AlMnCrV in F4̄3m, No. 216 by r2SCAN meta-GGA => sunlight absorbed by an opaque piece 47 %, daylight through a 10 nm film 23 %, mean interband ε2 from 800 to 2500 nm 32
MgCa₃Ba in Pm3̄m, No. 221 by r2SCAN meta-GGA => site moments (Ba) 0.03 μB, site moments (Mg) 0.09 μB
PtSr₂O₄ in Cmce, No. 64 by r2SCAN meta-GGA => nearest neighbours (Pt–O) 2.02 Å, nearest neighbours (Sr–O) 2.44 Å
Ga₂Ir₄CrSc in P4/mmm, No. 123 by r2SCAN meta-GGA => resistivity times mean free path along worst axis 59.6 ×10⁻¹⁶ Ω m²
MnCaRb₂Br₆ in R3̄, No. 148 by r²SCAN+U+rVV10 => net moment 0.00 μB per atom
Au₅Cu₆Sb in Immm, No. 71 by r2SCAN meta-GGA => nearest neighbours (Cu–Au) 2.65 Å, nearest neighbours (Cu–Sb) 2.75 Å
Ta2Mn3Ni in R-3m by r2SCAN meta-GGA => quadrupole coupling size (Mn) 16.2 MHz, highest NQR line (Mn) 4.69 MHz, field gradient Vzz (Ni) -1.24 ×10²¹ V/m², field gradient's asymmetry (Ni) 0.16, quadrupole coupling size (Ni) 4.86 MHz, highest NQR line (Ni) 2.44 MHz
VO₁₂S₃ in P1̄, No. 2 by r²SCAN+rVV10 => bulk modulus 22 GPa
CrAlF₆ in R3̄, No. 148 by r²SCAN+U => hole mass (in the ab plane) 6.8 m_e, hole mass (along c) 5.3 m_e
Ba5Co5O14 in C2 by r²SCAN+U => electrons per atom (filled shells, Ba 5p) 5.9, band centre from the valence band top (filled shells, Ba 5p) -10.80 eV, electrons per atom (filled shells, Co 3d) 6.9, band centre from the valence band top (filled shells, Co 3d) -3.56 eV, electrons per atom (filled shells, O 2p) 5.1, band centre from the valence band top (filled shells, O 2p) -2.44 eV
CaLi₂SiSe₄ in I4̄2m, No. 121 by r²SCAN shifted to the HSE06 gap => refractive index at 589 nm (across c) 2.43, refractive index at 589 nm (along c) 2.39
HfCo2Ga5 in I4/mmm by r2SCAN meta-GGA => interband ε2 (3 eV) 17, interband ε2 (5 eV) 13
SnIn₄AgS₈ in R3m, No. 160 by r2SCAN meta-GGA => mean Bader basin volume (Ag) 22.8 Å³, mean Bader basin volume (In) 16.7 Å³, mean Bader basin volume (Sn) 17.0 Å³, mean Bader basin volume (S) 27.6 Å³
Rh₃SrGe₂ in Imma, No. 74 by r2SCAN meta-GGA => width of hyperbolic range 0.00 eV, mean interband ε2 from 800 to 2500 nm 21
FeP₄O₁₁ in P1̄, No. 2 by r²SCAN+U => elastic constant (C11) 81.8 GPa, elastic constant (C12) 3.3 GPa, elastic constant (C13) 10.4 GPa, elastic constant (C22) 82.1 GPa, elastic constant (C23) 12.2 GPa, elastic constant (C33) 68.3 GPa
Sn₂PuRbF₈ in P2/m, No. 10 by r²SCAN+rVV10 shifted to the HSE06 gap => refractive index at 589 nm (perpendicular to the bc plane) 1.65, refractive index at 589 nm (along b) 1.65, refractive index at 589 nm (along c) 1.73